{"formula": "Sn-substituted R3m InGaZnO4 (Ga-site fraction 6.25%, dopant density 7.7×10²⁰ cm⁻³)", "case": "Ga and Zn ordered into separate layers, periodic impurities in the neutral charge state, lattice vectors from r2SCAN before doping, SOC off", "xc": "TASK on r2SCAN geometries", "remark": "not checked against measurements", "EV(doped) − EV(undoped) with the host cores aligned [eV]": -0.020, "Bloch spectral weight of the VB edge [%]": 97, "projection of the VBM state onto Sn [%]": 0.0, "CBM shift upon doping, with host-core alignment [eV]": -0.171, "spectral weight PKm(k) of the conduction band edge state [%]": 97, "tin character of the conduction band edge [%]": 4.3}
{"formula": "2H-WS2 (space group P63/mmc) doped with 2.3×10²¹ cm⁻³ vanadium occupying 12.5% of the tungsten sites", "case": "layered crystal in bulk form, neutral dopant superlattice, r2SCAN+rVV10 cell parameters of the undoped host, SOC excluded", "xc": "LAK on r2SCAN+rVV10 geometries", "remark": "not checked against measurements", "EV(doped) − EV(undoped) with the host cores aligned [eV]": 0.248, "Bloch spectral weight of the VB edge [%]": 91, "projection of the VBM state onto V [%]": 26, "CBM shift upon doping, with host-core alignment [eV]": 0.099, "spectral weight PKm(k) of the conduction band edge state [%]": 97, "vanadium character of the conduction band edge [%]": 20}
{"formula": "InAs (space group F-43m) doped with 2.8×10²⁰ cm⁻³ Be occupying 1.56% of the In sublattice", "case": "neutral dopant repeated periodically, cell clamped at the dopant-free r2SCAN+rVV10 lattice, SO coupling ignored", "xc": "LAK on r2SCAN geometries", "remark": "not checked against measurements", "EV(doped) − EV(undoped) with the host cores aligned [eV]": 0.021, "Bloch spectral weight of the VB edge [%]": 99, "projection of the VBM state onto Be [%]": 0.2, "CBM shift upon doping, with host-core alignment [eV]": 0.028, "spectral weight PKm(k) of the conduction band edge state [%]": 100, "beryllium character of the conduction band edge [%]": 0.5}
{"formula": "InAs (space group F-43m) doped with 2.8×10²⁰ cm⁻³ Zn occupying 1.56% of the In sublattice", "case": "neutral dopant repeated periodically, cell clamped at the dopant-free r2SCAN+rVV10 lattice, SO coupling ignored", "xc": "LAK on r2SCAN geometries", "remark": "not checked against measurements", "EV(doped) − EV(undoped) with the host cores aligned [eV]": 0.035, "Bloch spectral weight of the VB edge [%]": 98, "projection of the VBM state onto Zn [%]": 0.9, "CBM shift upon doping, with host-core alignment [eV]": 0.026, "spectral weight PKm(k) of the conduction band edge state [%]": 100, "zinc character of the conduction band edge [%]": 0.6}
{"formula": "SiGe (F-43m) with B on 1.56% of the Ge sites (3.7×10²⁰ cm⁻³)", "case": "ordered alloy, periodic array of neutral dopants, at the undoped r2SCAN lattice, no spin-orbit coupling", "xc": "TASK on r2SCAN geometries", "remark": "not checked against measurements", "EV(doped) − EV(undoped) with the host cores aligned [eV]": 0.037, "Bloch spectral weight of the VB edge [%]": 99, "projection of the VBM state onto B [%]": 0.9, "CBM shift upon doping, with host-core alignment [eV]": 0.022, "spectral weight PKm(k) of the conduction band edge state [%]": 99, "boron character of the conduction band edge [%]": 0.2}
{"formula": "cubic SiC (3C, F-43m) with 3.12% of the silicon atoms replaced by arsenic (1.5×10²¹ cm⁻³)", "case": "neutral dopants on a regular lattice, r2SCAN cell of the dopant-free crystal, SOC off", "xc": "LAK on r2SCAN geometries", "remark": "not checked against measurements", "EV(doped) − EV(undoped) with the host cores aligned [eV]": -0.055, "Bloch spectral weight of the VB edge [%]": 100, "projection of the VBM state onto As [%]": 0.6, "CBM shift upon doping, with host-core alignment [eV]": -0.094, "spectral weight PKm(k) of the conduction band edge state [%]": 100, "arsenic character of the conduction band edge [%]": 3.9}
{"formula": "InP (space group F-43m) doped with 6.1×10²⁰ cm⁻³ Ge occupying 3.12% of the P sublattice", "case": "neutral dopant repeated periodically, cell clamped at the dopant-free r2SCAN+rVV10 lattice, SO coupling ignored", "xc": "LAK on r2SCAN geometries", "remark": "not checked against measurements", "EV(doped) − EV(undoped) with the host cores aligned [eV]": 0.197, "Bloch spectral weight of the VB edge [%]": 80, "projection of the VBM state onto Ge [%]": 12, "CBM shift upon doping, with host-core alignment [eV]": 0.065, "spectral weight PKm(k) of the conduction band edge state [%]": 98, "germanium character of the conduction band edge [%]": 1.0}
{"formula": "InP (space group F-43m) doped with 6.1×10²⁰ cm⁻³ O occupying 3.12% of the P sublattice", "case": "neutral dopant repeated periodically, cell clamped at the dopant-free r2SCAN+rVV10 lattice, SO coupling ignored", "xc": "LAK on r2SCAN geometries", "remark": "not checked against measurements; its carriers are neither clearly free nor bound", "EV(doped) − EV(undoped) with the host cores aligned [eV]": -0.056, "Bloch spectral weight of the VB edge [%]": 94, "projection of the VBM state onto O [%]": 0.9}
{"formula": "Si3Ge:B (P-4m2, [B] = 3.8×10²⁰ cm⁻³, 3.12% of Ge sites)", "case": "ordered alloy, periodically repeated neutral dopants, lattice constants fixed at the undoped r2SCAN values, no SOC", "xc": "DFT-r2SCAN", "remark": "not checked against measurements", "EV(doped) − EV(undoped) with the host cores aligned [eV]": 0.034, "Bloch spectral weight of the VB edge [%]": 99, "projection of the VBM state onto B [%]": 1.1, "CBM shift upon doping, with host-core alignment [eV]": 0.038, "spectral weight PKm(k) of the conduction band edge state [%]": 98, "boron character of the conduction band edge [%]": 0.3}
{"formula": "2H-MoSe2 (P63/mmc) with Cl on 2.08% of the Se sites (6.7×10²⁰ cm⁻³)", "case": "bulk layered crystal, periodic array of neutral dopants, at the undoped r2SCAN+rVV10 lattice, no spin-orbit coupling", "xc": "r2SCAN on r2SCAN+rVV10 geometries", "remark": "not checked against measurements", "EV(doped) − EV(undoped) with the host cores aligned [eV]": -0.023, "Bloch spectral weight of the VB edge [%]": 99, "projection of the VBM state onto Cl [%]": 0.2, "CBM shift upon doping, with host-core alignment [eV]": -0.051, "spectral weight PKm(k) of the conduction band edge state [%]": 93, "chlorine character of the conduction band edge [%]": 1.6}
{"formula": "2H-MoS2 (P63/mmc) with Nb on 2% of the Mo sites (3.7×10²⁰ cm⁻³)", "case": "bulk layered crystal, periodic array of neutral dopants, at the undoped r2SCAN+rVV10 lattice, no spin-orbit coupling", "xc": "LAK on r2SCAN+rVV10 geometries", "remark": "not checked against measurements", "EV(doped) − EV(undoped) with the host cores aligned [eV]": 0.044, "Bloch spectral weight of the VB edge [%]": 97, "projection of the VBM state onto Nb [%]": 1.7, "CBM shift upon doping, with host-core alignment [eV]": 0.018, "spectral weight PKm(k) of the conduction band edge state [%]": 98, "niobium character of the conduction band edge [%]": 0.3}
{"formula": "InP (space group F-43m) doped with 7.3×10²⁰ cm⁻³ Ge occupying 3.7% of the In sublattice", "case": "neutral dopant repeated periodically, cell clamped at the dopant-free r2SCAN+rVV10 lattice, SO coupling ignored", "xc": "HSE06 on r2SCAN geometries", "remark": "not checked against measurements", "EV(doped) − EV(undoped) with the host cores aligned [eV]": -0.041, "Bloch spectral weight of the VB edge [%]": 98, "projection of the VBM state onto Ge [%]": 0.3, "CBM shift upon doping, with host-core alignment [eV]": -0.454, "spectral weight PKm(k) of the conduction band edge state [%]": 53, "germanium character of the conduction band edge [%]": 15}